{"formula": "CdZnSe2", "sg": "P-4m2, #115", "case": "neutral missing Se atom, under +3% of biaxial strain in the (001) plane, 32-atom cell, from the pure elements", "xc": "PBEsol", "formation energy E_f [eV]": 2.80}
{"formula": "YB2C2", "sg": "P4/mbm", "case": "(101) surface, 8.8 Å film", "xc": "PBE", "electron work function [eV]": 3.47}
{"formula": "Mn2Fe2Co (100) surface", "sg": "C2/m, #12", "case": "11.5 Å film", "xc": "r2SCAN", "electron work function [eV]": 4.10}
{"formula": "Sr6AlGaN6", "sg": "P-6, #174", "xc": "r2SCAN", "bulk modulus B [GPa]": 65}
{"formula": "Sc4InAl2GaN8", "sg": "P2/m, #10", "xc": "PBEsol", "formation energy per atom [eV per atom]": -1.25}
{"formula": "trirutile-type MgTa2O6 (001) surface", "case": "18.4 Å film", "xc": "HSE06@PBE", "electron affinity (EA) [eV]": 4.07}
{"formula": "RuCo3Ni2", "sg": "Pmmm, #47", "xc": "PET-OMat-S (machine-learned potential)", "VRH shear modulus G [GPa]": 94.53, "E_Hill [GPa]": 243.2, "Poisson's ratio (Voigt–Reuss–Hill average)": 0.286, "longitudinal wave speed cL in a polycrystal [km s⁻¹]": 5.734, "polycrystalline transverse sound velocity [km s⁻¹]": 3.137, "ΘD (elastic) [K]": 462.9}
{"formula": "HgZn2S3", "sg": "P3m1, #156", "xc": "r2SCAN", "length of lattice vector a [Å]": 3.908, "cell length c [Å]": 19.59}